First-principles data

product complex (PC) for the ligand exchange Nb(CH₃O)₅(g) + AlH₃(g) → NbH(CH₃O)₄(g) + AlH₂(CH₃O)(g), spin-zero state | PBE0-D3(BJ)//ωB97X-D3(BJ) (remark: not checked against measurements) | ΔH_298 with respect to the isolated reactants -188.3 kJ/mol
product complex (PC) for the ligand exchange GeH₄(g) + AlCl₃(g) → GeH₃Cl(g) + AlHCl₂(g), spin-zero state | PW6B95-D3(BJ)//ωB97X-D3(BJ) (remark: not checked against measurements) | ΔH_298 with respect to the isolated reactants 21.5 kJ/mol
reactant-complex minimum on the gas-phase potential energy surface for WCl₅ + cyclo[OSiH₂OSiH₂OSiH₂] → W(OSiH₂OSiH₂OSiH₂Cl)Cl₄, doublet; second reactant: a molecular model of a siloxane ring of three Si; surface modeled: silica | ωB97M-V//ωB97X-D3(BJ) (remark: not checked against measurements; strong spin-orbit coupling is left out) | ΔH_298 with respect to the isolated reactants -51.9 kJ/mol
post-reaction complex of the abstraction NbCl₅ + SiH₃ → NbCl₄ + SiH₃Cl in the gas phase, doublet spin state | r²SCAN-D4//ωB97X-D3(BJ) (remark: not checked against measurements) | ΔH_298 with respect to the isolated reactants -151.1 kJ/mol
the reactant complex of the gas-phase protolysis Rh(C2H4)2(acac) + HCOOH → Rh(C2H4)2(HCOO) + Hacac, singlet; Hacac: acetylacetone (enol), acac: acetylacetonate | r²SCAN-D4//ωB97X-D3(BJ) (remark: not checked against measurements) | ΔH_298 with respect to the isolated reactants -36.6 kJ/mol
the reactant complex of the gas-phase oxidative addition Ru(tmm)(CO)2 + CH4 → RuH(CH3)(tmm)(CO)2, singlet; tmm: trimethylenemethane | ωB97M-V//ωB97X-D3(BJ) (remark: not checked against measurements) | ΔH_298 with respect to the isolated reactants -36.1 kJ/mol
precursor complex for the gas-phase WCl₅ + SiCl₂ → W(SiCl₃)Cl₄ insertion, doublet spin state | r²SCAN-D4//ωB97X-D3(BJ) (remark: not checked against measurements; strong spin-orbit coupling is left out) | ΔH_298 with respect to the isolated reactants -58.5 kJ/mol
post-reactive complex in the gas-phase abstraction reaction of H atoms with VOCl₃ to give VOCl₂ and HCl, doublet spin state | PW6B95-D3(BJ)//ωB97X-D3(BJ) (remark: not checked against measurements) | ΔH_298 with respect to the isolated reactants -180.5 kJ/mol
product complex of the gas-phase reaction Hf(CH3O)(MeCp)2(CH3) + Si(OH)(NH2)3 → Hf(OSi(NH2)3)(MeCp)2(CH3) + CH3OH, singlet; second reactant: a molecular model of a silanol on nitride; surface modeled: silicon nitride | PW6B95-D3(BJ)//ωB97X-D3(BJ) (remark: not checked against measurements) | ΔH_298 with respect to the isolated reactants -56.3 kJ/mol
intermediate of the gas-phase protolysis Ru(EtCp)(dmpd) + HCl → Ru(EtCp)Cl + Hdmpd, singlet, whose only reacting bonds are the old Ru-C and the new H-C; Hdmpd: 2,4-dimethyl-1,3-pentadiene, dmpd: 2,4-dimethylpentadienyl | PBE0-D3(BJ)//ωB97X-D3(BJ) (remark: not checked against measurements) | ΔH_298 with respect to the isolated reactants 20.5 kJ/mol
gas-phase adduct of SiCl₄ with N₂H₄ preceding protonolysis to SiCl₃NHNH₂ and HCl, spin-zero state | r²SCAN-D4//ωB97X-D3(BJ) (remark: not checked against measurements) | ΔH_298 with respect to the isolated reactants -29.9 kJ/mol
complex formed between MoO₂Br₂ and Si(OH)(CH₃)(OSiH₃)₂ prior to their gas-phase reaction to MoO(OSi(CH₃)(OSiH₃)₂)(OH)Br₂, singlet; second reactant: a molecular model of a silanol beside a methyl; surface modeled: a low-k organosilicate | PW6B95-D3(BJ)//ωB97X-D3(BJ) (remark: not checked against measurements) | ΔH_298 with respect to the isolated reactants -50.1 kJ/mol
gas-phase adduct of AlH(CH₃)₂ with HCOOH preceding protonolysis to AlH(HCOO)(CH₃) and CH₄, spin-zero state | PW6B95-D3(BJ)//ωB97X-D3(BJ) (remark: not checked against measurements) | ΔH_298 with respect to the isolated reactants -80.3 kJ/mol
pre-reactive complex of the abstraction RhCl₃ + SiCl₃ → RhCl₂ + SiCl₄ in the gas phase, doublet spin state | ωB97M-V//ωB97X-D3(BJ) (remark: not checked against measurements; a ground state's spin is unsure) | ΔH_298 with respect to the isolated reactants -259.8 kJ/mol
precursor complex for the gas-phase SiH(CH₃)₃ + SiHCl → CH₃Si(CH₃)₂SiH₂Cl insertion, spin-zero state | PBE0-D3(BJ)//ωB97X-D3(BJ) (remark: not checked against measurements) | ΔH_298 with respect to the isolated reactants -56.6 kJ/mol
the reactant complex of the gas-phase oxidative addition Rh(acac)(CO) + H2O → RhH(acac)(OH)(CO), singlet; acac: acetylacetonate | r²SCAN-D4//ωB97X-D3(BJ) (remark: not checked against measurements) | ΔH_298 with respect to the isolated reactants -106.1 kJ/mol